First-principles data

compound, space group, case, functional, remark, result
TiRu3O8, P2/m, -, mBEEF, -, density of states N(E) averaged over approximately E_F ± 0.4 eV 0.547 states/eV per atom
Hf4AuC2P, "P-6m2, #187", "(11-20) surface, 6.6 Å thick film", PET-OMAD-S (machine-learned potential), -, surface energy 2.32 J m⁻²
CdZn4S2Te3, "R3m, #160", -, GGA-PBEsol, -, elastic stiffness constant C13 34.26 GPa; elastic stiffness constant C33 102.7 GPa; elastic stiffness constant C44 19.83 GPa; isotropic Poisson ratio (VRH) 0.315; polycrystalline P-wave velocity 4.030 km/s; polycrystalline transverse sound velocity 2.093 km/s
Cd5ZnS5Se, "R3, #146", -, rSCAN, -, calculated largest E_g near the Fermi energy 1.538 eV; calculated ε(lowest unoccupied) − ε(highest occupied) 1.538 eV
IrCo2Ni2Al5, P4mm, "(110) surface, 8.2 Å film", HSE, -, calculated energy band gap 0.00 eV
Hf4SbAs2P, "P-6m2, #187", "(11-20) surface, 3.8 Å thick film", MACE-MPA-0 (machine-learned potential), -, surface energy 0.99 J m⁻²
Ta2Ru5Co, "P4/mmm, #123", -, WC, -, density of states N(E) averaged over approximately E_F ± 0.4 eV 1.135 states/eV per atom
In5Sn2Bi4, P2/m, "(001) surface, 11.0 Å film", WC, -, E_vac − E_F 4.14 eV
BaNiGa2, "R-3m, #166", -, r²SCAN, -, mean atomic volume 22.6 A^3/atom
Ba2SiO2S2, "P21/m, #11", "Cl at the S position (Cl_S) (5-fold site), sublattice concentration 1/8", HSE, -, substitution energy 1.04 eV
Ta3MoS7Se, "R3m, #160", "neutral native Mo interstitial (Mo_i), 36-atom simulation cell", rVV10, "doubtful: the cells may differ in a second way, such as a distortion that only some of them made, so their differences needn't come from the stated change", maximum host-atom displacement 3.319 Å
Ir4Rh, "R-3m, #166", "neutral interstitial O (O_i), in the rhodium-rich limit, using a cell of 35 atoms", GGA-PBEsol, -, formation energy 1.73 eV
AuCu2Sn3, "P-3m1, #164", "Al at the Sn position (Al_Sn) (site 2 of 3), sublattice concentration 1/18", r²SCAN, -, substitution energy -0.20 eV
LiVF4, "Cmmm, #65", -, r²SCAN, -, total magnetic moment per atom 0.33 μB per atom
CdZn3S4, Pmn21, "(010) surface, 13.4 Å film", HSE, -, valence band maximum below the vacuum level 6.33 eV
TiAuGa2, "P4/mmm, #123", -, PET-MAD-S 1.6 (machine-learned potential), -, mean atomic volume 15.8 A^3/atom
Ba2SrAg12, Fmmm, -, r²SCAN, -, calculated energy band gap 0.00 eV
NaAg3TiTe4, P-43m, "Mn substituting for Ag, 1 in 12", MS1, doubtful: it includes the strain energy of another functional's geometry, substitution energy 0.14 eV
MgZn4Se4S, "C2, #5", -, r2SCAN0, -, calculated energy band gap 3.64 eV
L12 TaIr3, -, "Sc at the Ta position (Sc_Ta), sublattice concentration 1/8", r²SCAN, -, density of states N(E) averaged over approximately E_F ± 0.4 eV 0.415 states/eV per atom
Y2PtSi3, "P6/mmm, #191", "Cu at the Pt position (Cu_Pt), sublattice concentration 1/4", LDA, -, substitution energy 1.66 eV
La2SbO2, "I4/mmm, #139", "(101) surface, 11.5 Å thick film", HSE12s+SOC, -, density of states N(E) averaged over approximately E_F ± 0.2 eV 0.085 states/eV per atom
Mg2YAs2, "P-3m1, #164", -, HSE, -, density of states N(E) averaged over approximately E_F ± 0.2 eV 0.279 states/eV per atom
half-Heusler ZrPdGe, F-43m, "Hf substituting for Zr, 1 in 8", r²SCAN, -, substitution energy 0.24 eV
InNiO3, "Pnma, #62", -, r²SCAN, doubtful: two programs disagree under PBEsol, total magnetic moment per atom 0.20 μB per atom
RbGaP, "C2/m, #12", "neutral native P interstitial (P_i), 36-atom supercell, elemental reference states", WC, doubtful: it includes the strain energy of another functional's geometry, formation energy 1.30 eV
Ca3ScAu4, "P4/mmm, #123", "Ag at the Au position (Ag_Au) (14-fold site), sublattice concentration 1/16", SG4, -, density of states N(E) averaged over approximately E_F ± 0.4 eV 0.606 states/eV per atom
ScTi5Co6, "Immm, #71", "(001) surface, 12.6 Å thick film", GGA-PBEsol, -, surface energy 2.19 J m⁻²
Ti2TaSi6, C222, -, PBEsol+DMFT, -, largest local d moment surviving at long times in the paramagnet 0.000 μ_B; maximum instantaneous local moment of a d shell 1.631 μ_B; quasi-particle mass in units of the bare band mass 1.068
V7Rh, Im-3m, "neutral V vacancy (next to 2 Rh and 6 V), 32-atom cell, Rh-rich", r2SCAN+SOC, -, formation energy 2.76 eV
Hf2MoPtSi2, "Pmc21, #26", -, GGA-PBEsol, -, calculated energy band gap 0.00 eV
CaTa2O6, C2/m, "neutral Ca vacancy, 36-atom cell", HISS, -, calculated ε(lowest unoccupied) − ε(highest occupied) 3.157 eV; net magnetic moment of the simulation cell (spin only) 2 μ_B; maximum atom-resolved spin moment 0.658 μ_B